r2SCAN+rVV10 gives a neutral vacancy on the Ge sublattice in monoclinic SnGeSi2O8 (P2/m, no. 10) (48 atoms/cell) a M_tot per cell of 4 μB and a largest on-site spin moment of 0.702 μB.
DFT-r2SCAN gives the (100) surface plane of tetragonal ThCuPO (P4/nmm, no. 129) (3.9 Å thick film) an E_vac − E_VBM of 3.88 eV.
DFT-r2SCAN predicts that tetragonal Ba2Ag2CoO2Se2 (I4/mmm, no. 139) (remark: doubtful: it relaxed to a cell whose proportions differ from the given one's by over 8%) has a magnetic moment per atom of 0.33 Bohr magnetons per atom.
SevenNet-0 (machine-learned potential) gives a neutral vacancy on the Ta sublattice in tetragonal HfTa2Si2 (P4/mbm, no. 127) (pure-element reservoirs, 30-atom supercell) a formation enthalpy of 2.21 eV.
DFT-r2SCAN gives a neutral vacancy on the S sublattice (next to 1 Hg and 3 Zn) in monoclinic Hg2ZnSTe2 (Cm, no. 8) (pure-element reservoirs, 36-atom supercell) (remark: doubtful: it includes the strain energy of another functional's geometry) a formation enthalpy of 1.57 eV.
SOGGA predicts that Al on the Fe site (next to 8 Fe) in tetragonal Fe9PtNi2 (P4/mmm, no. 123) (substitution level 1/18) (remark: doubtful: it includes the strain energy of another functional's geometry) has a substitutional energy of -0.94 eV.
DFT-r2SCAN predicts that orthorhombic GaAl5Sb6 (Pmm2, no. 25) has a photon energy at which the absorption coefficient reaches 10 μm⁻¹ of 2.158 eV, a reflectance R at λ = 589 nm of 39.10 %, an index of refraction at 589 nm of 4.309, an extinction coefficient k at 589 nm of 0.347, an index of refraction at 193 nm of 0.744 and an extinction coefficient k at 193 nm of 2.259.
DFT-r2SCAN predicts that orthorhombic NaAgN2O4 (Fdd2, no. 43) has a theoretical VBM–CBM gap of 2.29 eV.